First-principles data

We ran GGA-PBEsol on a S atom occupying a Br lattice site in a sheet of InBiPBr (+2% in-plane biaxial strain, 11.1% S doping) (remark: doubtful) and found that its net spin moment of the cell is 0.454 μB and its largest spin moment on one atom is 0.038 μB.
We ran GGA-PBE on Ge2SnN4 in P21/m and found that its density is 5.375 g/cm³, its mean distance to the nearest neighbour is 1.881 Å, its lattice constant a is 8.350 Å, its lattice constant b is 3.221 Å, its lattice constant c is 8.418 Å and its β of the conventional cell is 119.2 °.
When cubic Mg4AgAu3 in Im-3m, #229 is calculated with WC (remark: doubtful: it includes the strain energy of another functional's geometry), the energy of mixing from MgAu and MgAg in the Pm-3m structure is -5.372 meV/atom.
When Ta at a substitutional site in bcc Au (1 in every 32 substituted) is calculated with PET-MAD-S 1.6 (machine-learned potential), the substitution energy is 0.20 eV.
When a (110) film of ZnSnSb2 (about 9 Å thick, with P for the outermost Sb) is calculated with GGA-PBEsol, the mean distance to the nearest neighbour is 2.499 Å, the height between the outermost atoms is 6.428 Å and the distance from a replaced site to the nearest atom of the rest of the film is 2.340 Å.
We ran GGA-PBEsol on trigonal Sc3Ga5BAl3N12 in P31m, #157 and found that its hole mass (harmonic mean over directions) is 0.783 m_e, its shear modulus (Hill average) is 68.99 GPa, its Young's modulus (Hill average) is 183.7 GPa, its highest zone-centre vibration of the computed cell is 787.5 cm⁻¹, its energy of mixing from ScGa2AlN4 and ScB2AlN4 in the P3m1 structure is -4.904 meV/atom and its Poisson's ratio (Hill average) is 0.332.
We ran PET-MAD-S 1.6 (machine-learned potential) on monoclinic ordered Sn0.5Ge0.5Te0.25Se0.75 in Pm, #6 (remark: doubtful: it includes the strain energy of another functional's geometry) and found that its energy of mixing from SnGeSe2 and SnGeTe2 in the Pmn21 structure is 0.718 meV/atom.
When orthorhombic Ag3Cu3Sn2 in Pmm2, #25 (at a (100) biaxial strain of -0.75%, indices referred to the ordered structure's axes) is calculated with r²SCAN, the density of states within about 0.4 eV of the Fermi level is 0.242 states/eV per atom.